Q: What does transition-state theory on optB88-vdW//r2SCAN+rVV10 (no better than guessing on published processes) give for the initial uptake of MoO2Cl2 with no inhibitor on half-monolayer threefold-hollow O on W(110) in a 2×1 arrangement versus amorphous HfO2 with 6.7 surface OH per nm² (precursor pressure of 10 Pa) (remark: r2SCAN+rVV10 missed its lab check on sticking probabilities; first steps on ideal surfaces, not a film's selectivity; one patch of a glass that a learned potential made; this approach missed its lab check on selectivity)?
A: The log₁₀ of the ratio of uptake rates, O-covered W to HfO2, at 250 °C is 0.0.